Computed values

At the r²SCAN level, orthorhombic ZnCuRuMg (space group Pmmm) shows a mean interband ε2 from 800 to 2500 nm of 16.